Calculated properties

- Ni2CuIn (P4/mmm): WC electronic density of states near the Fermi level (within about 0.2 eV) 0.337 states/eV per atom
- Al8Au (No. 139), (100) plane strained biaxially by +1.5%: hybrid DFT (HSE06) electronic density of states near the Fermi level (within about 0.2 eV) 0.276 states/eV per atom